| Compound | Symmetry | System | Theory | Result |
|---|---|---|---|---|
| double perovskite Ba2BiO6Y | Fm-3m | (100) surface plane, top layer YBiO4, then Ba2O2, from the bulk band edges | HSE06 | ionization energy 5.95 eV |
| Sr2Cu(BO3)2 | P21/c | (10-1) surface, ending in O (out of BO) over Sr, B (out of BO) and O, from the bulk band edges | HSE06 | electron affinity 1.80 eV |